crystal & symmetry & case & theory & remark & surface energy σ [J/m2] \\
\hline
(100)-oriented Ba2AgGa7 surface & P-4m2 & - & r2SCAN meta-GGA & - & 0.78 \\
(101)-oriented BaPtBi surface & Pnma & - & r2SCAN+rVV10 & - & 0.61 \\
(110)-oriented magnesium metaborate surface & P2_1/c & - & r2SCAN meta-GGA & - & 1.14 \\
(310)-oriented Zr3Si surface & P4_2/n & - & r2SCAN+rVV10 & - & 2.18 \\
(01-15)-oriented Hf3MnFe8 surface & R3m & - & r2SCAN meta-GGA & - & 2.63 \\
(100)-oriented HgCdTe2 surface & I-42d & - & r2SCAN meta-GGA & - & 0.23 \\
Mn4FeGe3 & P-31m & (10-12) surface & r2SCAN meta-GGA & - & 1.28 \\
(001)-oriented Bi2OS2 surface & P4/nmm & - & r2SCAN+rVV10 & - & 0.30 \\
huntite-type YGa3(BO3)4 & R32 & (10-11) surface & r2SCAN meta-GGA & - & 0.91 \\
LiNdSn2O6 & Pmc21 & (210) surface & r2SCAN meta-GGA & perhaps lowered by a distortion & 1.51 \\
(001)-oriented LaSbS surface & P4/nmm & - & r2SCAN+rVV10 & - & 0.80 \\
(015)-oriented Y2TiN surface & Immm & - & r2SCAN meta-GGA & - & 1.26 \\